Formula  Space group  Case  Theory  E_form [eV per atom]  lab value
Nb3Mo2C  P21/m, No. 11  -  DFT-r2SCAN  -0.30  -
GeV2O7  P21/c, No. 14  -  r2SCAN+rVV10  -2.24  -
PtSi2As4  P1, No. 1  no spin  r2SCAN+rVV10  -0.30  -
AgHg6InSi4O4F24  C2, No. 5  no spin  DFT-r2SCAN  -2.36  -
Pd2Te  Ama2, No. 40  -  r2SCAN+rVV10  -0.30  -
LiFeAlH6  P312, No. 149  -  DFT-r2SCAN  -0.21  -
CaCO3 (calcium carbonate)  Cmcm, No. 63  -  DFT-r2SCAN  -2.33  CaCO3 (R-3c): formation enthalpy -1207.6 kJ/mol (298 K)
PtHg3  P4/nmm  -  DFT-r2SCAN  -0.08  -